Calculated properties

At the r²SCAN+rVV10 level, tetragonal Ba2Nd2Cd2H in I-4, no. 82 shows a heat of formation of -0.33 eV atom⁻¹.
At the DFT-r2SCAN level, monoclinic Ba5BeTa24O66 in C2, no. 5 shows a magnetic moment of 0.00 Bohr magnetons per atom.
At the DFT-r2SCAN level, the (031) facet of monoclinic Zn24Se6S17 in Pm, no. 6 (remark: may be polar) shows a γ_surf of 0.61 J m-2.
At the DFT-HSE06 level, monoclinic K2NaSbO4 in P2/c, no. 13 shows a calculated direct band gap of 4.06 eV.
At the DFT-r2SCAN level, orthorhombic Fe7Pd6 in Pbam, no. 55 shows a largest atom-resolved magnetic moment of 3.08 Bohr magnetons, a saturation magnetic polarisation J_s of 1.48 T, an absolute spin polarisation at the Fermi level of 48 % and a lowest energy among non-FM spin configurations, referenced to FM of 68 meV per magnetic atom.
According to r²SCAN+rVV10, orthorhombic indium titanate in Pnma, no. 62 has a volume of 12.2 Å³/atom.
According to r²SCAN+rVV10, Cs2InAsTe in Pbcm has a magnetic moment of 0.00 Bohr magnetons per atom.
At the DFT-HSE06 level, LiSr7Ir16O48 in Cm shows a calculated bandgap energy of 0.74 eV.
According to DFT-r2SCAN, TiRe2Si2 in I4/mmm has a bulk modulus B_0 of 256 GPa.
According to DFT-r2SCAN, trigonal Ba5Ta4O15 in P-3m1, no. 164 has a magnetic moment of 0.00 Bohr magnetons per atom.
At the DFT-r2SCAN level, rhombohedral Ag4Mg3TeO8 in R-3m, no. 166 shows a shear modulus G of 38 GPa and a Young modulus of 104 GPa.
According to r²SCAN+U, tetragonal Cs2La2Ti3O10 in I4/mmm, no. 139 has a crystallographic density D_x of 5.66 g/cm^3 and an energy above the convex hull of competing phases of 0 meV/atom.
According to derived from the study of a defect (r²SCAN, against HSE06's band edges), and from the study of self-trapping (r²SCAN, with the carrier's self-interaction removed), monoclinic Ta2SiO7 in C2/c, no. 15 has an energy cost of replacing a hole with a proton of -1.83 eV.
According to r²SCAN+rVV10, rhombohedral CdSnF6 in R-3, no. 148 has a self-trapping energy E_ST of a hole of 1.36 eV and a hole polaron level above the VBM of 4.03 eV.
At the r²SCAN+rVV10 level, trigonal Sn2TaF9 in P-3m1, no. 164 shows a crystallographic density D_x of 4.79 g/cm^3, an energy above the convex hull of competing phases of 24 meV/atom and a cohesive energy per atom of 4.91 eV atom⁻¹.
At the r²SCAN+rVV10 level, trigonal BaSc15Te16 in P-3m1, no. 164 shows a crystallographic density D_x of 5.60 g/cm^3, an energy above the convex hull of competing phases of 59 meV/atom, a cohesive energy per atom of 4.62 eV atom⁻¹ and a DOS at the Fermi level of 0.66 per eV per atom.